DFT results

monoclinic Ba₈Pt₃Au₂ [#12] | r2SCAN | bulk modulus B0: 22 GPa
tetragonal PrCoIn₅ [#123] | r2SCAN | bulk modulus B0: 68 GPa
hexagonal W₃MoSe₂S₆ [#187] | r2SCAN+rVV10 | bulk modulus B0: 58 GPa
monoclinic La₄CTe₂S [#10] | r2SCAN+rVV10 | bulk modulus B0: 73 GPa
monoclinic MnZrSe₃ [#11] | r2SCAN+rVV10 | bulk modulus B0: 49 GPa
monoclinic argentic nitrate (Ag(NO₃)₂) [#14] | r2SCAN+rVV10 | bulk modulus B0: 29 GPa
monoclinic Sr₂Bi₂O₂Se₃ [#12] | r2SCAN | bulk modulus B0: 43 GPa
hexagonal NiPdP [#189] | r2SCAN | bulk modulus B0: 188 GPa
cubic Y₄NiIn [#216] | r2SCAN | bulk modulus B0: 60 GPa
hexagonal La₂In [#187] | r2SCAN | bulk modulus B0: 41 GPa
orthorhombic LaYRhPd [#38] | r2SCAN | bulk modulus B0: 84 GPa
tetragonal V₅MoRu₄ [#123] | r2SCAN | bulk modulus B0: 251 GPa
TlBe2(BO3)F2 [R32] | r2SCAN | bulk modulus B0: 60 GPa
cubic TmNi₄In [#216] | r2SCAN | bulk modulus B0: 154 GPa
triclinic NiCrV₄O₁₂ [#1] | r2SCAN+U | bulk modulus B0: 77 GPa
gamma2-AuZn₃ | r2SCAN | bulk modulus B0: 117 GPa